Calculations on MnCoRhIr [P4/mmm] with r2SCAN yield a total magnetic moment per atom of 0.10 μB per atom.

Calculations on EuBe2As2 [P-3m1] with r2SCAN yield a ΔEf of -0.75 eV/atom.

With r2SCAN, we obtain for NbVC2 [R-3m] a ΔEf of -0.54 eV/atom.

Calculations on NaTlTa2O6 [R-3] with r2SCAN yield a bulk modulus B of 43 GPa.

With PBE, we obtain for TbIrAl4Si2 [P4/mmm] (no spin) a mean atomic volume of 17.9 Å3/atom.

With r²SCAN+U, we obtain for Fr2Rb2V3F10 [I4/mmm] a mean atomic volume of 16.8 Å3/atom.

With r²SCAN+rVV10, we obtain for HgIn2SeS3 [Imm2] a total magnetic moment per atom of 0.00 μB per atom.

With r2SCAN, we obtain for K2TeBr2F4 [I4/mmm] a mass per unit volume of 3.26 g cm⁻³, a decomposition energy (negative if stable) of 62 meV per atom and a cohesive energy (E_coh) of 3.25 eV/atom.